DFT results

Q: What does r²SCAN give for N migration by the interstitial mechanism in TiC [Fm-3m] (at rest N takes a site of C and pushes that atom out, at the highest saddle for diffusion in three dimensions, N next to 1 C)?
A: The lower vibrational energy ħω of N perpendicular to the migration path (host atoms fixed) is 76 meV and the higher N vibrational frequency ħω normal to the jump path in a rigid host lattice is 91 meV.

Q: What does r²SCAN give for nitrogen trapped by the cobalt vacancy in cobalt monosilicide [P2_13, no. 198] (N with 3 Si and 1 Co neighbors)?
A: The N vibrational energy ħω (lowest of three modes, frozen host lattice) is 63 meV, the ħω_2 of N in the frozen host (ω1 ≤ ω2 ≤ ω3) is 70 meV and the highest of the three localised-mode energies of nitrogen (frozen host) is 81 meV.